First-principles data

We ran r²SCAN on Mn at the Cu Σ11 (113) symmetric tilt GB with [1-10] tilt axis (fcc) (solute on the most highly compressed Cu site, 0.85 nm² of boundary per solute atom) (remark: this method missed its lab check) and found that its segregation energy from a substitutional site in bulk Cu (negative if bound) is 0.02 eV.